Calculated properties

| compound | system | functional | remark | log10 of the uptake rate on W(110) over that on Si3N4 (150 °C) | log10 of the uptake rate on W(110) over that on Si3N4 (250 °C) | log10 of the uptake rate on W(110) over that on Si3N4 (350 °C) |
|---|---|---|---|---|---|---|
| bare W(110) versus amorphous Si3N4 with 4.3 NH2 and 4.3 NH per nm² | initial uptake of tetrakis(tert-butoxo)hafnium with no inhibitor, precursor at 10 Pa | transition-state theory on optB88-vdW//r²SCAN+rVV10 (no better than guessing on published processes) | r2SCAN+rVV10 missed its lab check on sticking probabilities; first steps on ideal surfaces, not a film's selectivity; one patch of a glass that a learned potential made; the slab has a lower form; this approach missed its lab check on selectivity; uptake on W(110) may be too high | 0.0 | 0.3 | 1.7 |